* Sr2Sc2O5 (strontium scandium oxide) in P4/mmm, #123, (100) biaxial strain, ε = -0.75%: DD-r²SCANH calculated band gap 4.53 eV